Computed values

rev-vdW-DF2 run on step SiHCl3* → SiHCl2* + Cl* on EtCp-precovered CoSi(100) (Co/Si termination, 1.9 EtCp nm⁻²), slab cell with a surface area of 1.56 nm² (remark: DFT didn't follow the whole path) finished: d(Cl–Si) at the transition state for the bond being cleaved = 2.13 Å, magnitude of the TS imaginary frequency with the slab atoms held fixed = 110 cm⁻¹, net QTAIM charge on the adsorbate in the transition state = -0.15 e, E_ZPE(TS) − E_ZPE(IS) = -0.03 eV